{"formula": "MoW2Si6", "sg": "Fmmm, #69", "case": "Si_W (q = 0), simulation box of 27 atoms", "xc": "DFT-r2SCAN", "average outward displacement of the defect's nearest neighbors [Å]": 0.030, "largest displacement magnitude among host-lattice atoms [Å]": 0.185}
{"formula": "Ge5Si9", "sg": "P1, #1", "case": "V_Si (q = 0) (site 6 of 9), simulation box of 28 atoms", "xc": "DFT-PBE", "average outward displacement of the defect's nearest neighbors [Å]": -0.240, "largest displacement magnitude among host-lattice atoms [Å]": 0.317}